amorphous GaZnO_x (Ga/Zn = 2/1), O atom (neighbours Ga at 1.83 Å (which has 3 O), Ga at 1.88 Å (4 O), Zn at 2.17 Å (4 O); 3.16 Å from the defect) at an O vacancy holding one H (charge 0; as H on metal; the missing O was bonded to 2 Ga and 2 Zn; nearest metals Ga at 1.8 Å, Ga at 2.0 Å, Zn at 2.1 Å, Zn at 2.7 Å and Zn at 2.8 Å) by LAK on r²SCAN geometries (remark: a learned potential made the glass; this form is never the stable one in HSE06) => net s spin on the atom (in its PAW sphere) 0.006 electrons, net p spin on the atom (in its PAW sphere) 0.035 electrons
second intermediate in the aqueous cleavage of the Si-N bond of SiH(OH)2-NHSiH3 (a cluster model of silicon nitride) by HO2⁻ (keeping its O-O bond), 3 further explicit waters, etchant at 1 mol/L, associative path; at this point: adduct by ωB97M-V/SMD//B3LYP-D4 => Si-N Wiberg bond order (bond to the leaving group) 0.31, intrinsic atomic orbital charge on the central Si 1.60 e, intrinsic atomic orbital charge on the leaving N -0.95 e
(2×2)-O/Ru(0001), 0.25 ML in hcp hollow sites, band of the symmetric Ru-O stretch of O bonded to three Ru (4 modes per cell), cell area 1.0 nm² by rev-vdW-DF2 => mean length of the stretching bonds 2.010 Å
bare β-Ga2O3(010), C atom (bonded to 3 H and N; one of 4 alike) of intact adsorbed SiMe2(NMe2)2, coverage 0.73 per nm² by PBEsol ΔSCF on r²SCAN+rVV10 geometries (remark: not checked against measurements; the surface is metastable, as it has a lower form; at best metastable, as a reacted form is lower) => core-level C 1s binding-energy shift (relative to C bonded to 3 H and N in gaseous SiMe2(NMe2)2) 0.94 eV
initial complex formed between Ta(CH3O)Cl4 and CH3OH in the gas phase before protolytic cleavage to Ta(CH3O)2Cl3 and HCl, S = 0 by ωB97M-V//ωB97X-D3(BJ) (remark: not checked against measurements) => enthalpy at 298 K relative to the separated reactants -97.0 kJ/mol
amorphous SiO2 network averaging 1/6 OH group per Si atom (model stoichiometry Si36O75H6), reaction Si-OH + CH3OH → Si-OCH3 + H2O of one molecule with one Si-OH bond, local environment of one typical 1.61 Å bond: 4 O around the attacked Si, 1 H and 1 Si on the leaving O, whose remaining bond makes 127° with that bond by PBE0-D3(BJ) on r²SCAN+rVV10 geometries (remark: the same calculation in r2SCAN+rVV10 missed its lab check on reaction energies; the glass is a bond-switching model) => reaction energy (from the free gas and the empty glass, with the by-product removed to the gas, negative if favourable) 0.15 eV
α-cristobalite SiO2(101) with 4.9 single silanols per nm², C atom (in C6H15O6Si; bonded to H, 2 O and C) of the adsorbed product of the step O-Si(OEt)3* + O3 → O-Si(OEt)2(OCHMe-OOOH)* (earlier: Si(OEt)4 binds at O-H and loses OEt as EtOH), coverage 0.61 per nm² by r²SCAN+rVV10 (remark: the product may have lower forms) => bond length C-H 1.09 Å, bond length C-O 1.41 Å, bond length C-C 1.51 Å, height above the adsorbate-free surface's top heavy atom 2.1 Å
adsorbed atomic I on Al-terminated Al3Ta(110) precovered with 9.3 × 10¹⁴ C atoms/cm², surface cell area 1.4 nm² by rev-vdW-DF2 (remark: this method missed its lab check on clean surfaces; the surface itself rearranges; the layer has a lower arrangement that the search missed; the search may have missed a lower arrangement of the layer; may include a further rebuilding of the surface) => adsorption energy (negative if bound) -3.66 eV
reaction Ir(MeCp)(cod)* → Ir(cod)* + (MeCp)* on Ir(111) precovered with 1.2 (MeCp) per nm², 1.61 nm² cell, cod: 1,5-cyclooctadiene by harmonic transition-state theory on optB88-vdW//rev-vdW-DF2 (remark: the same calculation in rev-vdW-DF2 missed its lab check on clean surfaces' barriers; the path may rise further; only an estimate, as no saddle converged; may be too fast, as any rise to the separated fragments isn't counted) => log10 of the forward rate constant in s⁻¹ (200 °C) -1.6, log10 of the forward rate constant in s⁻¹ (300 °C) 0.9, log10 of the forward rate constant in s⁻¹ (400 °C) 2.6
Ga vacancy near the SiO2/Al0.25Ga0.75N interface, polar faces, IF 1, metal-face (0001) Al0.25Ga0.75N against SiO2, depth 3.2 Å in Al0.25Ga0.75N, NN: 4 N by HSE06 hybrid DFT (remark: one site in one model) => net spin moment (charge state -2) 1 μB, shortest distance across the vacancy, N-N (charge state -2) 3.48 Å, largest Hirshfeld spin of one atom, on N (charge state -2) 0.79 μB
amorphous In-Ga oxide (In:Ga = 2:1), O atom (bonded to 3 In and 1 Ga at 1.84 to 2.34 Å), defect-free, quenched sample 6 by r2SCAN meta-GGA (remark: such values missed their lab check; a learned potential made the glass) => quadrupole coupling C_Q of ¹⁷O -2.90 MHz, field-gradient asymmetry η 0.77
elementary step *CH3CNCH3 → *CH3CNCH2 + *H on the Ni/Si-terminated (010) facet of NiSi in the cell setting with b < a < c by harmonic transition-state theory on RPBE//rev-vdW-DF2 => log10 of the forward rate constant in s⁻¹ (200 °C) 2.0, log10 of the forward rate constant in s⁻¹ (300 °C) 3.7, log10 of the forward rate constant in s⁻¹ (400 °C) 4.9, log10 of the backward rate constant in s⁻¹ (300 °C, per site at unit coverages) 7.4
Cu on In's site near the interface of amorphous HfO2 on amorphous In3GaZn2O8, 0.6 Å into the amorphous In3GaZn2O8 from interface 2, at a site bonded to 6 O, Fermi level at the VBM of amorphous In3GaZn2O8, against fcc Cu and tetragonal In by r2SCAN meta-GGA (remark: one site in one model; a lower electronic state wasn't relaxed; not checked against measurements) => formation energy (charge -2) 6.97 eV
V_O–H complex near the m-HfO2(001)/a-SiO2 interface, located in the monoclinic-phase HfO2, 0.8 Å off interface #2 by r2SCAN meta-GGA (remark: one site in one model; shallow levels aren't counted; the passivant doesn't stay bonded at the defect; includes a wider rearrangement of the stack; its depth differs with its charge) => stable charge with the Fermi level at the VBM of monoclinic HfO2 3 e, stable charge with the Fermi level at the CBM of monoclinic HfO2 -1 e
corundum (Al2O3), gallium–yttrium defect pair (Ga_Al–Y_Al), charge 0, atom: Ga with 6 O at 1.92 to 2.04 Å, part of the defect by PBEsol ΔSCF on r²SCAN geometries (remark: such values missed their lab check, which had only other elements) => core-level Ga 2p binding-energy shift (relative to Ga on Al's site at charge 0) -0.16 eV
aqueous cleavage of the Si-Si bond of Si(OH)2-Si on an edge of a ten-atom silicon cage capped with H, as on a (100) face (a cluster model of silicon), by HF with H3O⁺, with 3 extra water molecules treated explicitly, 1 mol L⁻¹ preassembled etchant, via an associative pathway by LC-ωPBE-D3(BJ)/SMD//B3LYP-D4 (remark: this method missed its lab check; the change with temperature is unreliable; a lower path may exist) => log10 of the Eyring rate per bond in s⁻¹ (80 °C, 1 mol/L of preassociated etchant) -4.4